First-principles data

hexagonal La2O3, Bi_La, charge +1, spin 1/2, about C3v symmetry, nucleus: La with 7 O at 2.38 to 2.75 Å, 5.32 Å from the atom with the most spin, mean of 3 alike by PBEsol on HSE06 geometries (remark: this charge is never the stable one; the isotropic part lacks core polarization) => ¹³⁹La Fermi contact hyperfine coupling 11.3 MHz, lanthanum-139 axial hyperfine parameter b (with A∥ = a + 2b) 5.79 MHz